At the r2SCAN level, a Zn atom (bonded to 4 O; 2.89 Å from the defect) at an O vacancy with one H 2.5 Å away (charge -1; as H on metal; the missing O was bonded to 3 In; the metals nearest to the vacant site are In at 1.9 Å, In at 2.2 Å, In at 2.4 Å, In at 2.5 Å and Ga at 3.6 Å) in amorphous 5:1:6 indium-gallium-zinc oxide (remark: such values missed their lab check; a learned potential made the glass; it may ionize in a larger cell; metals trap two of the electrons, and in HSE06 such forms are almost never as stable as charge +1; includes a lasting rearrangement of the glass) shows a C_Q (e²qQ/h) of ⁶⁷Zn of -10.3 MHz and a quadrupole asymmetry parameter η of 0.28. At the HSE06 on r2SCAN geometries level, a Zn atom (bonded to 4 O; 3.42 Å from the defect) at interstitial H (charge -1; as H on metal; nearest metals Zn at 1.5 Å, Zn at 2.0 Å, Zn at 2.7 Å, Zn at 2.8 Å and Zn at 3.0 Å) in gallium zinc oxide (amorphous, 1 Ga per 5 Zn) (remark: such values missed their lab check; a learned potential made the glass; usually not the lowest form at this charge; the sign means little, as η is near 1) shows a C_Q (e²qQ/h) of ⁶⁷Zn of -21.6 MHz. According to LAK on r2SCAN geometries, a Zn atom (bonded to 4 O; 3.62 Å from the defect) at interstitial H (charge -1; as H on metal; nearest metals Zn at 1.6 Å, Zn at 1.9 Å, Zn at 2.1 Å, Zn at 3.0 Å and Zn at 3.1 Å) in indium zinc oxide (amorphous, 1 In per 5 Zn) (remark: such values missed their lab check; a learned potential made the glass; usually not the lowest form at this charge) has a C_Q (e²qQ/h) of ⁶⁷Zn of -16.0 MHz. According to r2SCAN, a Zn atom (bonded to 4 O; to 5 O without the defect; 2.60 Å from the defect) at an O vacancy holding two H (charge +2; as one H on metal and a hydroxyl; the missing O was bonded to 1 Ga and 3 Zn; nearest metals Ga at 1.6 Å, Zn at 2.1 Å, Zn at 2.1 Å, Zn at 2.6 Å and In at 3.4 Å) in amorphous 1:3:6 indium-gallium-zinc oxide (remark: such values missed their lab check; a learned potential made the glass) has a C_Q (e²qQ/h) of ⁶⁷Zn of 14.8 MHz and a quadrupole asymmetry parameter η of 0.35. According to HSE06 on r2SCAN geometries, a Zn atom (bonded to 4 O at 1.91 to 2.07 Å) in gallium zinc oxide (amorphous, 2 Ga per 1 Zn) (no defects, quench #8) (remark: such values missed their lab check; a learned potential made the glass) has a C_Q (e²qQ/h) of ⁶⁷Zn of -15.0 MHz. At the HSE06 on r2SCAN geometries level, a Zn atom (bonded to 4 O; 3.44 Å from the defect) at interstitial H (charge +1; as a hydroxyl; nearest metals Ga at 2.4 Å, Zn at 2.5 Å, Zn at 2.6 Å, Zn at 2.8 Å and Ga at 2.9 Å) in gallium zinc oxide (amorphous, 1 Ga per 2 Zn) (remark: such values missed their lab check; a learned potential made the glass; includes a lasting rearrangement of the glass) shows a C_Q (e²qQ/h) of ⁶⁷Zn of 45.4 MHz. At the r2SCAN level, a Zn atom (bonded to 4 O; 3.44 Å from the defect) (the higher in coupling of 2 such) at an O vacancy holding two H (charge +2; as one H on metal and a hydroxyl; the missing O was bonded to 2 Ga and 1 Zn; nearest metals Zn at 1.7 Å, Ga at 1.8 Å, Ga at 3.0 Å, Ga at 3.1 Å and Ga at 3.6 Å) in gallium zinc oxide (amorphous, 1 Ga per 1 Zn) (remark: such values missed their lab check; a learned potential made the glass; includes a lasting rearrangement of the glass) shows a C_Q (e²qQ/h) of ⁶⁷Zn of 22.9 MHz and a quadrupole asymmetry parameter η of 0.39. According to r2SCAN, a Zn atom (bonded to 4 O at 1.90 to 2.06 Å) in amorphous 2:1:3 indium-gallium-zinc oxide (no defects, quench #3) (remark: such values missed their lab check; a learned potential made the glass) has a C_Q (e²qQ/h) of ⁶⁷Zn of 38.3 MHz and a quadrupole asymmetry parameter η of 0.33.